r2SCAN+rVV10 predicts that Ti4S2Te3Se3 [Pm] has a theoretical E_g of 0.2 eV.
PET-OMat-S (machine-learned potential) gives CdGdCsSe3 [Cmcm] an enthalpy of formation of -1.4 eV per atom.